Simulation summary

Task: estimate the DFT-PBEsol result for Ru₃Ir₂Ni₂ in R3̄m.
Answer: density of states within about 0.2 eV of the Fermi level 1.259 states/eV per atom

Q: What does r2SCAN+rVV10 give for NbW₂Se₂Te₄ in P3m1?
A: The density is 8.267 g/cm³, the mean distance to the nearest neighbour is 2.683 Å, the lattice constant a is 3.511 Å, the lattice constant c is 21.25 Å and the mean distance from the W site to its 6 nearest neighbours is 2.719 Å.

Q: What does HSE03 give for fct iron platinum (P = 2 GPa)?
A: The calculated band gap is 0.0 eV.

Task: estimate the DFT-r2SCAN result for Sr2SiH8 in C2/m.
Answer: calculated band gap 3.0 eV

Task: estimate the DD-r2SCANH result for BeZn₃Se₄ in I4̄2m.
Answer: calculated band gap 3.4 eV

Q: What does WC give for VPd7 in I4/mmm (+3% biaxial strain in the (110) plane) (remark: doubtful: the average over energy may be far from the value at the Fermi level itself, and can even change the other way)?
A: The density of states within about 0.2 eV of the Fermi level is 1.081 states/eV per atom.

Q: What does r2SCAN+D3(BJ) give for C₁₁H₁₇NS₃ in P1?
A: The formation energy is -0.1 eV/atom.

Task: estimate the DFT-HSE06 result for Heusler NbCo2Al in Fm-3m (remark: doubtful: it includes the strain energy of another functional's geometry).
Answer: formation energy -0.6 eV/atom

Q: What does MACE-MPA-0 (machine-learned potential) give for Sc₂GeS₄ in C2/m?
A: The volume is 22 Å³/atom.

Task: estimate the PET-OMat-S (machine-learned potential) result for Ga₃AlNP₃ in Pmm2.
Answer: lowest optical phonon at the zone centre (negative if imaginary) 84.66 cm⁻¹

Q: What does DFT-PBEsol give for stannite-type Cu₂HgSnTe₄ (uniaxial [001] strain of +2.4%)?
A: The volume is 30 Å³/atom.

Q: What does DFT-r2SCAN give for In5GaN2As4 in Cm (-1% biaxial strain in the (010) plane)?
A: The lattice constant a is 20.66 Å, the lattice constant b is 4.008 Å, the lattice constant c is 6.943 Å, the density is 5.953 g/cm³, the mean distance to the nearest neighbour is 2.319 Å and the shortest distance from As to its first shell of neighbours is 2.517 Å.

Task: estimate the DFT-r2SCAN result for InGa₂P₂Sb in Imm2 (+1.5% biaxial strain parallel to (010)).
Answer: volume 25 Å³/atom

Task: estimate the MACE-MPA-0 (machine-learned potential) result for MnCuZn₆ in Fm3̄m (remark: not the ground state).
Answer: formation energy 0.0 eV/atom

Q: What does DFT-r2SCAN give for Al₃Te₂Se₂ in C2/m (-0.75% biaxial strain parallel to (100))?
A: The lattice constant a is 12.79 Å, the lattice constant b is 3.826 Å, the lattice constant c is 6.770 Å, the density is 5.006 g/cm³, the mean distance to the nearest neighbour is 2.607 Å and the shortest distance from Al to its first shell of neighbours is 2.538 Å.

Task: estimate the DFT-HSE06 result for CaRuSi₃ in Cmmm.
Answer: calculated band gap 0.0 eV